r²SCAN+rVV10 gives a shorted capacitor of polar (Pca21) Hf0.5Zr0.5O2 (111) between Rh(111) electrodes (6 cation planes thick, ordered alloy, fcc Rh strained to fit the film, abrupt single-domain model, polarization counted from cubic fluorite, with 1/2 O added and 1/2 H added for each outermost cation at its top interface, polarized away from the top interface, planes counted from the interface that the polarization points away from) (remark: not checked against measurements) a layer-resolved out-of-plane cation–anion polar shift (cation layer 1) of 0.16 Å, a layer-resolved out-of-plane cation–anion polar shift (cation layer 2) of 0.16 Å, a layer-resolved out-of-plane cation–anion polar shift (cation layer 3) of 0.16 Å, a layer-resolved out-of-plane cation–anion polar shift (cation layer 4) of 0.17 Å, a layer-resolved out-of-plane cation–anion polar shift (cation layer 5) of 0.16 Å and a layer-resolved out-of-plane cation–anion polar shift (cation layer 6) of 0.22 Å.

PBEsol gives the band of the up-and-down vibration of H bonded to three Ru (one mode per cell) at the reacting site after the step OMe* → H2C=O* + H* (earlier: OMe is adsorbed alone) on adsorbate-free Ru(0001) (1.0 nm² per periodic cell) (remark: such values missed their lab check in r2SCAN+rVV10; the product may have lower forms) a harmonic wavenumber of 1216 cm-1.

r²SCAN ΔSCF on r²SCAN+rVV10 geometries predicts that an O atom (in C5HF6O2; bonded to C, and to In of the surface; one of 2 alike) of reacted hexafluoroacetylacetone (enol) (split into C5HF6O2 (on In) and H (on O)) on fluorinated (111) face of bixbyite-structured In2O3 carrying 3.4 bridging fluorine atoms per square nanometer (adsorbed at an areal density of 0.56/nm²) (remark: its lab check passed, but had no case like this; other products may be lower) has an O 1s core ionization energy (relative to the vacuum level of the surface with no adsorbate, calibrated using one experimental peak) of 537.70 eV, a binding energy offset of the oxygen 1s photoemission peak from the substrate's own peak of 2.31 eV, an initial-state contribution to the O 1s core-level shift relative to the substrate peak of 1.31 eV and a core-hole screening contribution to the O 1s BE shift relative to the substrate signal of 1.00 eV.

transition-state theory on RPBE//r²SCAN+rVV10 gives the etch step (*O)3SiF + H2O(g) → (*O)2SiF(OH) + *OH (H2O breaking the Si-O back bond; once the site has reacted with 1 HF) on bare α-quartz SiO2(0001), closed by siloxane bridges (1.44 nm² cell) (remark: r2SCAN+rVV10 missed its lab check on barriers) a log₁₀[r(1 Torr, 25 °C)/s⁻¹] for reaction from the gas phase (r per free site) of -20.9, a log₁₀[r(1 Torr, 250 °C)/s⁻¹] for reaction from the gas phase (r per free site) of -11.0 and a log₁₀[r(1 Torr, 600 °C)/s⁻¹] for reaction from the gas phase (r per free site) of -5.7.